Formula & Space group & Case & Method & Result \\
\hline
Hf2CrSi2 & P4/mbm & - & r2SCAN & density of states N(E) averaged over approximately E$_F$ ± 0.4 eV 0.450 states/eV per atom \\
La$_2$Rh$_2$In$_3$ & C2/m & - & PBEsol & calculated band gap 0.0 eV \\
Nb$_2$Ru$_3$In & P4/mmm & (110) slab, slab thickness = 6.7 Å & PBEsol & surface energy γ 2.0 J/m² \\
Pd$_8$Te & I4/mmm & (100) slab, slab thickness = 8.3 Å & PET-MAD-S 1.6 (machine-learned potential) & surface energy γ 1.6 J/m² \\